First-principles data

Compound  Space group  System  Theory  Calculated E_g [eV]
trigonal MgZnPI  P3m1  at 8 gigapascals  GW (G0W0 from PBE)  2.20